According to HSE06, substitutional lanthanum on the strontium site (7-fold site) in SrCu [Pnma] (1/16 substitution) has a substitution energy E<sub>sub</sub> of -0.02 eV.
At the r2SCAN level, substitutional zinc on the copper site in Sc<sub>4</sub>IrCu<sub>2</sub>Al [R-3m] (1/8 substitution) shows a unit-cell parameter a of 4.628 Å, a unit-cell edge length c of 22.80 Å, a ⟨d⟩ from the doped site to its 14 NNs of 3.045 Å and a ΔV<sub>atom</sub>/V<sub>atom</sub> of 0.391 %.
According to r2SCAN, La4AsPSe2 [C2] has a calculated energy gap of 0.00 eV.
At the PBEsol level, substitutional nitrogen on the oxygen site in CaBiO<sub>2</sub>I [Cmcm] (1/12 substitution) shows a substitution energy E<sub>sub</sub> of 5.11 eV.
At the HSE06 level, NiSnSb [R-3m] shows a compression modulus of 93 GPa.
According to r2SCAN, Ti<sub>3</sub>V(1 1 0) [Cmcm] (10.8 Å thick film) has an E<sub>surf</sub> of 2.18 J/m^2.
At the MS-B86bl level, the (010) surface of AuAgBiSe3 [P21/m] (8.2 Å film) (remark: doubtful: it includes the strain energy of another functional's geometry) shows an E<sub>surf</sub> of 0.01 J/m^2.
According to PET-OMat-S (machine-learned potential), SnGe<sub>4</sub>Te<sub>5</sub> [Cm] (remark: without LO-TO splitting) has an ω<sub>max</sub>(Γ) of 172 cm⁻¹.
According to WC, Ba<sub>2</sub>ScO<sub>4</sub> [I4/mmm] has an electronic density of states near the Fermi level (within about 0.2 eV) of 1.172 states/eV per atom.
At the DD-RSH-CAM level, Sb substituting for P in Al4PAs3 [I-42m] (1 in 5) shows a calculated widest band gap in the vicinity of the Fermi level of 2.151 eV and a calculated energy of the lowest unoccupied state relative to the highest occupied state of 2.151 eV.
According to PBEsol, a (100)-oriented slab of Na<sub>3</sub>CrO<sub>4</sub> (slab thickness of about 10 Å, indexed in the ordered cell, O atoms nearest the surface replaced with Se) has a mean nearest-neighbour distance of 1.992 Å, a thickness d from the bottommost to the topmost atom of 9.907 Å and a distance from a substituted site to the nearest host atom in the film of 2.298 Å.
According to MS-B86bl, Fe<sub>2</sub>CoAl<sub>4</sub> [I4/mmm] (remark: doubtful: the average over energy may be far from the value at the Fermi level itself, and can even change the other way) has an electronic density of states near the Fermi level (within about 0.4 eV) of 0.678 states/eV per atom.
At the r2SCAN level, the (001) surface of CaAlF6 [Fm-3m] (4.0 Å film) shows a mean nearest-neighbour distance of 1.853 Å, a distance between the top and bottom atomic planes of the slab of 3.543 Å and a closest atom–atom distance of 1.771 Å.
At the SCAN level, substitutional oxygen on the boron site in AlB2-type YB<sub>2</sub> (1/16 substitution) shows an electronic density of states near the Fermi level (within about 0.4 eV) of 0.259 states/eV per atom.
According to HSE06, a neutral Nb-on-W antisite in Nb2WMo [P4/mmm] (32-atom cell, from the pure elements) (remark: doubtful: it includes the strain energy of another functional's geometry) has a defect formation enthalpy ΔH<sub>f</sub> of 0.05 eV.
According to r2SCAN+rVV10, substitutional iron on the lithium site (site 1 of 3) in Li<sub>7</sub>TaO<sub>6</sub> [R3] (1/28 substitution) has a net spin magnetisation per cell of 3 Bohr magnetons and a maximum spin magnetic moment on a single atom of 3.088 Bohr magnetons.
According to r2SCAN, RhPtNiAl3 [P4mm] (remark: doubtful: it includes the strain energy of another functional's geometry) has an enthalpy of formation of -0.94 eV atom⁻¹.
At the HSE06 level, a neutral fluorine monovacancy in YCuF<sub>6</sub> [R-3] (supercell of 32 atoms) (remark: doubtful) shows a calculated widest band gap in the vicinity of the Fermi level of 2.449 eV.
At the HSE06+D3(BJ) level, a sheet of Hf3Ti2S2Se8 [C2/m] (1 layer) shows a calculated smallest valence-to-conduction band gap at the same k-point of 0.818 eV.
According to DD-RSH-CAM, Cu2AlBSe4 [I-4] has a calculated widest band gap in the vicinity of the Fermi level of 3.037 eV and a calculated energy of the lowest unoccupied state relative to the highest occupied state of 3.037 eV.
At the r2SCAN+D3(BJ)-ATM+SOC level, substitutional gallium on the mercury site (site 3 of 4) in Hg<sub>4</sub>Zn<sub>3</sub>Se<sub>2</sub>Te<sub>5</sub> [Cm] (1/12 substitution) (remark: doubtful: it includes the strain energy of another functional's geometry) shows a substitution energy E<sub>sub</sub> of -0.02 eV.
At the PET-OMat-S (machine-learned potential) level, V<sub>3</sub>RuTe<sub>6</sub> [R-3] (remark: not the ground state) shows a volume of 23.9 Å³ per atom.
According to SCAN+rVV10, CoNi<sub>2</sub>Al<sub>4</sub>(0001) [R-3m] (12.9 Å thick film) has an electronic density of states near the Fermi level (within about 0.2 eV) of 0.166 states/eV per atom.
According to PET-OMat-S (machine-learned potential), substitutional niobium on the tungsten site (next to 3 Se and 3 Te) in TaW<sub>3</sub>Se<sub>6</sub>Te<sub>2</sub> [P-6m2] (1/9 substitution) (remark: doubtful: it includes the strain energy of another functional's geometry) has a substitution energy E<sub>sub</sub> of -1.14 eV.